Computed values

## Li2Sr2CTe (space group #31), (100) face, 4.1 Å thin film
PBE+D3(BJ) results
ionization potential (IP): 2.0 eV

## NaLiGaH2 (space group #107), (110) face, 6.4 Å thin film
PBE results
surface energy σ: 0.2 J/m²

## alpha-ZrSi (space group #62), (010) face, 7.5 Å thin film
rVV10 results
DOS within ~0.2 eV of EF: 0.479 states/eV per atom

## GaSb, film, in (110) orientation,, ~9 Å thick, outermost Sb replaced by P
LDA results
ionization potential (IP): 5.0 eV

## HfZr3Se8 (space group P-3m1), sheet, 1 layer
r²SCAN+rVV10 results
remark: doubtful: it includes the strain energy of another functional's geometry
formation energy per atom: -1.5 eV atom⁻¹

## Nb2Cr2CN (space group #99), (110) face, 8.6 Å thin film
WC results
remark: doubtful: it includes the strain energy of another functional's geometry
surface energy σ: 2.2 J/m²

## Mg3ICl5 (space group #157), neutral point defect Mg_Cl (site 1 of 2), 27 atoms per supercell
r²SCAN+D3(BJ) results
total spin moment ms of the cell: 0.999 μB
largest on-site spin moment: 0.053 μB

## PbS, film, in (001) orientation,, ~12 Å thick, outermost Pb replaced by Sn
rev-vdW-DF2 results
electron affinity χ: 3.6 eV

## Ge3Si (space group #44)
PBEsol results
remark: doubtful: the gap is so narrow that the bands may be crossed or inverted
theoretical minimum direct energy gap: 0.083 eV

## BiSbTe3 (space group C2/m), neutral Bi-on-Sb antisite, 30-atom cell, from the pure elements
r²SCAN+D3(BJ) results
remark: doubtful: it includes the strain energy of another functional's geometry
defect formation energy: -0.3 eV

## 1T-HfS2, ultrathin sheet, thickness of 5 layers
optB86b-vdW results
ionization potential (IP): 6.4 eV

## SrCd2Sb2 (space group P-3m1), (11-20) surface, 9.6 Å film
PET-OMat-S (machine-learned potential) results
surface energy σ: 0.4 J/m²